Computed values

1. BP (F-43m) with C on 6.25% of the B sites (2.7×10²¹ cm⁻³), periodic array of neutral dopants, at the undoped r2SCAN lattice, no spin-orbit coupling: HSE06 on r²SCAN geometries (remark: not checked against measurements) ΔEV on doping (host-core aligned) -0.143 eV, Bloch spectral weight of the VB edge 97 %, percentage contribution of carbon to the valence band maximum (VBM) 2.2 %, conduction-band shift ΔEc relative to the undoped crystal, aligned at the host cores -0.271 eV, conduction-band-edge spectral weight after doping 89 %, C-projected weight of the conduction-band edge 6.6 %
2. hydroxylated monoclinic ZrO₂(001) (bridging OH density 7.5 nm⁻²), band of the O-H stretch of OH bonded to two Zr (one mode per cell) at the reacting site after the step O-H* + HfCl4 → O-HfCl3* + HCl, slab model with a cell area of 1.1 nm²: rev-vdW-DF2 (remark: not checked against measurements; the product may have lower forms) IR intensity per cell with the field normal to the surface 22 km/mol
3. aqueous cleavage of the Si-N bond of Si(SiH3)2(NH2)-NHSiH3 (a cluster model of silicon-rich nitride) by water (helped by H3PO4), 3 added explicit waters, c(etchant) = 1 mol/L, along the associative path: ωB97M-V/C-PCM//B3LYP-D4 (remark: this method missed its lab check; no saddle was found, so a constrained structure stands in for it) Gibbs free energy change at 25 °C from the separated reactants to transition state 1 (Si-O bond-forming step) 30.8 kJ/mol, ΔG‡ of the Si-N bond-breaking transition state TS6 with respect to the separated reactants at 25 °C 3.3 kJ/mol
4. Ge(100)-(2×1) with one OH and one H coadsorbed on each dimer in a non-alternating arrangement along the row, surface Ge atom (bonded to 3 Ge, and to O of the adsorbate; 2.8 Å below the adsorbate-free surface's top heavy atom) beside reacted O3 (split into O (on Ge) and O2 (on Ge)), areal coverage of 0.78 per square nanometer: PBEsol ΔSCF on r²SCAN+rVV10 geometries (remark: a 3p hole stands in for the 3d one; other products may be lower) Ge 3d5/2 BE (vs. E_vac of the adsorbate-free surface, one-point calibration to experiment) 34.32 eV, Ge 3d5/2 core-level shift with respect to the substrate line 0.45 eV
5. amorphous In-Zn oxide (In:Zn = 1:5), O atom (bonded to 1 In and 3 Zn; 3.78 Å from the defect) at an O vacancy holding one H (charge -1; as H on metal; the missing O was bonded to 1 In and 3 Zn; nearest metals Zn at 1.7 Å, Zn at 1.9 Å, In at 2.1 Å, Zn at 2.6 Å and Zn at 2.9 Å): r2SCAN meta-GGA (remark: such values missed their lab check; a learned potential made the glass; it may ionize in a larger cell; metals trap two of the electrons, and in HSE06 such forms are almost never as stable as charge +1) electric quadrupole coupling constant C_Q of the O-17 nucleus 1.78 MHz, asymmetry ηQ of the quadrupole coupling tensor 0.69
6. 4H-SiC, nearest-neighbor Al_Si–F_C pair, 4H polytype, charge +1, spin 1/2, on the hexagonal site of Si and the quasi-cubic site of C, about Cs symmetry, nucleus: C with 4 Si at 1.83 to 1.90 Å, 1.83 Å from the atom with the most spin, mean of 2 alike: HSE06 hybrid DFT (remark: this charge is never the stable one) smallest-magnitude principal value of the ¹³C hyperfine tensor 4.07 MHz, ¹³C hyperfine principal value A2 (intermediate in magnitude) 4.41 MHz, ¹³C hyperfine tensor eigenvalue with the largest absolute value 11.9 MHz, core-polarization correction to the ¹³C Fermi-contact hyperfine coupling -1.68 MHz
7. cubic Y₂O₃ (Ia3̄), Hf_Y center, Y site type: 6 × O at mean 2.28 Å, spin polarization 0 μB at q = +1 and 1 μB at q = 0, metastable minimum used for q = +1: HISS (remark: the host also self-traps holes; such values missed their lab check) photoluminescence linewidth at 0 K for recombination of a valence-band hole with the defect in charge state 0 0.58 eV
8. GaSb (F4̄3m), substitutional Mg on the Ga site at the Sb-core 30° Shockley partial, Burgers vector 1/6⟨112⟩, line along ⟨110⟩, glide plane (111), core structure: glide set, with its core atoms paired along the line, one defect per 17.3 Å of line: HSE06 on r²SCAN geometries (remark: the same calculation in r2SCAN missed its lab check in Si; includes the potential of a charged line, which depends on the cell; an electronic state is unsure) defect–dislocation binding energy for q = -1, positive for attraction 0.48 eV
9. alpha-Al₂O₃, nearest-neighbor Ge_Al–Ge_Al pair, global-minimum configuration found for each charge state: r2SCAN meta-GGA (remark: the pair may not be bound; not checked against measurements) lowest diagonal component of the elastic dipole tensor in its principal axes, for charge state -2 and a Fermi level at the valence band edge (positive if it swells the crystal) 16.0 eV, P2 (principal elastic dipole components ordered P1 ≤ P2 ≤ P3, positive = expansive), q = -2, EF = E_VBM 50.6 eV, highest elastic dipole principal value for the defect with charge -2, Fermi level at the top of the valence band (expansion positive) 54.4 eV
10. ZnS (P6₃mc), wurtzite, uniaxial tension along [101̄0], all other stress components relaxed: DFT (PBEsol) true tensile stress σ at ε = 1% 0.93 GPa, true tensile stress σ at ε = 2.5% 2.35 GPa, true tensile stress σ at ε = 5% 4.68 GPa, true tensile stress σ at ε = 7.5% 6.90 GPa, true tensile stress σ at ε = 10% 9.01 GPa, true tensile stress σ at ε = 12.5% 10.8 GPa
11. α-cristobalite SiO₂(101) surface with 4.9 single silanol groups/nm², reaction O-SiH2(SiH3)* + NH3 → O-SiH2(NH2)* + SiH4 (co-reactant's ligand exchange; following O-H* + Si3H8 → O-SiH2(SiH3)* + SiH4; the grafted Si is bonded to one O of the surface), computational cell spanning 1.63 nm^2: rev-vdW-DF2//r²SCAN+rVV10 (remark: not checked against measurements) E(pre-reaction complex) − E(surface) − E(gas-phase reactant) -0.77 eV, net energy change from isolated reactants to isolated products -0.52 eV, energy of reaction ΔEr at the most favourable site studied (reactants and products both separated) -0.92 eV, energy change on going from infinitely separated reactants to surface-bound products, before any desorb -0.75 eV, energy of desorption of the volatile reaction product 0.24 eV
12. ZrSiO4 (I41/amd), La on Zr's site, charge +1, spin 1, about C1 symmetry, nucleus: Si with 4 O at 1.60 to 1.65 Å, 1.65 Å from the atom with the most spin: HSE06 hybrid DFT (remark: the defect's images may have set the spin's place; the isotropic part lacks core polarization) eigenvalue of A(²⁹Si) closest to zero 11.3 MHz, ²⁹Si hyperfine parameter A2 (principal values ordered by magnitude) 12.7 MHz, largest-magnitude principal component of A(²⁹Si) 13.1 MHz
13. a-InGaZnO₄ obtained at a quenching rate of 3 K ps⁻¹, mean spectrum of 8 random O atoms, defect-free, melt-quenched sample 8, broadened by 1 eV, energy scale aligned to the experimental peak of ZnO: LAK with a full core hole on r²SCAN geometries (remark: such values missed their lab check; a learned potential made the glass) oxygen K-edge photoabsorption onset (defined by σ reaching 0.25 Mb) 531.97 eV, O K-edge absorption centroid position in the 528–548 eV window 538.54 eV, X-ray energy at which the O K-edge absorption has its only peak 534.3 eV
14. P-4m2 GaAlAs₂ with 6.8×10²⁰ Zn atoms/cm³ occupying 6.25% of the Ga positions, ordered alloy phase, periodic dopants in the neutral charge state, undoped r2SCAN lattice vectors, spin-orbit effects omitted: r2SCAN meta-GGA (remark: not checked against measurements) v_doped/v_undoped (band velocity at the Fermi surface, supercell folding corrected) 0.98, Bloch character of the unfolded band at the Fermi energy 95 %, Zn character of the band at the Fermi surface 2.5 %, projected weight of the undoped band on the atom to be replaced, at the Fermi surface 0.9 %
15. bare GaAs(110), O atom (bonded to Ru, and to As and Ga of the surface) of intact adsorbed RuO4, coverage 0.74 per nm²: r²SCAN on r²SCAN+rVV10 geometries (remark: partly dissociated, with a bond stretched by over 18%; a bond of the surface opens; less sure, as electrons probably drifted into a level that the hole pulls down) Bader charge of O with the core hole (hole charge included) -0.72 e, adsorbate Bader electron gain in the core-hole state (overstates charge transfer) 0.58
16. Rh (Fm3̄m), titanium atoms randomly occupying rhodium lattice sites, concentration of 2.9 per 100 host sites: DFT (PBEsol) D_calc 12.5 g/cm³, volume dilatation referred to a perfect lattice of as many sites (uncertain by no less than 0.5 percentage points) 0.3 %
17. O vacancy with 2 H atoms added near the interface between amorphous Al₂O₃ and β-Ga₂O₃(2̄01), distance from interface 2 into the amorphous Al₂O₃: 0.7 Å: HISS (remark: one site in one model; not checked against measurements) binding energy (positive if bound) relative to 2 free H atoms (Fermi level at the CBM of β-Ga2O3) 3.17 eV
18. Ni2Al3 (P-3m1), B trapped at a vacancy of Al, the lowest of the inequivalent Al sites, B next to 6 Ni and 6 Al, including the vacancy's formation, B taken from B2H6 with release of H2, removed Al referred to the pure element: r2SCAN meta-GGA (remark: not checked against measurements) solution energy E_sol excluding zero-point energy 2.23 eV, heat of solution with zero-point correction 1.83 eV
19. O vacancy in the interfacial region of orthorhombic HfO₂(100) on amorphous SiO₂, 4.5 Å on the HfO₂ (orthorhombic) side of interface 1, site bonded to 3 hafnium atoms: r2SCAN meta-GGA (remark: one site in one model; the same calculation in HSE06 missed its lab check) Fermi energy, from the orthorhombic HfO₂ VBM, at which charge states +1 and 0 are equally stable 3.47 eV, Fermi energy, from the orthorhombic HfO₂ VBM, at which charge states 0 and -2 are equally stable 4.51 eV
20. the reaction Pt(CH3)3(Cp)* → Pt(CH2)(CH3)2(Cp)* + H* on Si-terminated PtSi(011) (axes b < a < c) precovered with 17.7 Pt per nm², 1.58 nm² cell: rev-vdW-DF2 (remark: this method missed its lab check on clean surfaces' barriers; the barrier may be far too high, as the path may not begin at the reactant's lowest pose) saddle-point energy with respect to the gaseous reactant -1.23 eV
21. dissociation of adsorbed Ir(acac)(CO)₂ into Ir(CO)₂* and acac* on iridium(111) bearing a CO precoverage of 5.6 nm⁻², 1.61 nm² cell, acac: acetylacetonate: r²SCAN+rVV10//rev-vdW-DF2 (remark: the same calculation in rev-vdW-DF2 missed its lab check on clean surfaces' barriers; DFT didn't follow the whole path) reaction barrier measured from the adsorbed reactant 0.95 eV, saddle-point energy with respect to the gaseous reactant -1.73 eV
22. amorphous phase of Ni₆₀Al₁₅O₂₅, melt-and-quench model, FM starting guess for the moments: DFT (PBEsol) (remark: its elements have begun to separate, so it may depend on the cell's size; a learned potential made the glass) DOS at the Fermi level 1.0 states/(eV atom)
23. AlSb (F-43m) at a substitutional Ge doping level of 2.7×10²⁰ cm⁻³ (Sb-site dopant fraction x = 1.56%), ordered neutral dopants, r2SCAN+rVV10 lattice parameters of the pristine host, spin-orbit coupling neglected: TASK on r²SCAN geometries (remark: not checked against measurements) Ω_cell × rms hole–dopant matrix element Mkk′ for k and k′ 0.44 Å⁻¹ apart at 0.16 eV from the band edge 42 eV Å³
24. bare tetragonal SrTiO3(001), SrO-ended, ordered monolayer of the carboxylic acid C11H5F17O2 (R-COOH → RCOO* + H*, R = 1H,1H,2H,2H-perfluorodecyl, H* on a surface anion), 1-molecule cell, 3.3 molecules/nm²: optB88-vdW on rev-vdW-DF2 geometries (remark: not checked against measurements) grafting energy per molecule from the vapour onto the ungrafted surface (favourable when negative) -3.46 eV
25. MgO, nearest-neighbor B_Mg–Sc_Mg pair, charge -1, spin 1/2, about Cs symmetry, nucleus: Mg with 6 O at 2.01 to 2.40 Å and 1 B at 2.33 Å, 2.33 Å from the atom with the most spin, mean of 2 alike: HSE06 hybrid DFT (remark: the isotropic part lacks core polarization) ²⁵Mg HFC principal component Aii (smallest in magnitude) -5.00 MHz, principal value of A(²⁵Mg) with the second-largest magnitude -5.05 MHz, magnesium-25 hyperfine interaction along the principal axis of strongest coupling -7.02 MHz
26. SiH₃N(CH₃)₂ on Si-precovered (8.8 nm⁻²), Si-terminated C54-TiSi₂(111), periodic surface cell of 1.36 square nanometres: rev-vdW-DF2 net Bader charge of the adsorbate -0.02 e, adsorption-induced work function change -1.12 eV, highest harmonic wavenumber of the adsorbate 3019 cm^-1
27. TiC (Fm3̄m), vacancy-mediated migration of Y, substitutional on the Ti site, paired with V_Ti: optB86b-vdW on r²SCAN geometries (remark: not checked against measurements; an upper bound; a lower path may be missing; activation energies built on it missed their lab check) Em (3D) 5.37 eV, maximum saddle-point energy of the dopant-moving jumps, with the lowest dopant–vacancy pair as zero 5.36 eV
28. InP, nearest-neighbor Cd_In–Se_P pair, charge 0, atom: In with 3 P at 2.54 Å and 1 Se at 2.68 Å, 2.7 Å from the defect: r²SCAN ΔSCF (remark: such values missed their lab check, which had only other elements; one k-point can split like atoms by about 0.3 eV) In 3d binding energy shift with respect to the pristine bulk 0.28 eV, initial-state In 3d binding-energy shift with respect to the pristine crystal 0.24 eV, core-hole screening component of the indium 3d XPS chemical shift vs. the defect-free crystal 0.04 eV
29. pristine Mo(110) after an uptake of 14.3 H atoms nm⁻², recoil ejection of MoH from the surface, kick along the outward normal to the entire MoH group with the ligands it shares with neighbours, 10 Mo–Mo, 2 Mo–H and 2 H–Mo surface bonds, Mo 1.08 Å beneath the top atom, cell area 0.84 nm², 0 K: PBEsol on r²SCAN geometries (remark: the same calculation in r2SCAN missed its lab check on differences between elements' cohesive energies) energy required to fully detach neutral MoH without re-optimisation of either fragment 10.07 eV
30. isolated AlN(0001) slab of 7 cation planes built from the P6_3mc wurtzite phase, p(2×2), +P face capped with 3 OH⁻ and −P face with 3 H⁺, 1 La on Al sites per 33 Å², dopants in the top cation layer of the −P face: r²SCAN+rVV10 (remark: not checked against measurements; includes a lasting rearrangement of the host) dopant-induced mean bond-vector change of cation layer 7 (layers counted from the polarization's positive face) 0.52 Å
31. an O vacancy with added N near the interface of amorphous Al2O3 on amorphous InGaZnO4, 6.6 Å into the amorphous InGaZnO4 from interface 2: TASK (remark: one site in one model; a metastable level in HSE06; the glass itself may hold the carrier; includes a wider rearrangement of the stack; the same calculation in HSE06 missed its lab check) trap energy ET − EV for the 0/-1 transition, with respect to the a-InGaZnO₄ valence band 0.52 eV
32. AlN, nearest-neighbor B_Al–Zr_Al pair, net charge -1, S = 1 spin state, roughly Cs-symmetric: r²SCAN on HSE06 geometries (remark: sensitive to the k-mesh) sum of Al atomic spin populations 0.53 electrons, sum of B atomic spin populations 0.02 electrons, sum of N atomic spin populations 0.51 electrons, sum of Zr atomic spin populations 0.94 electrons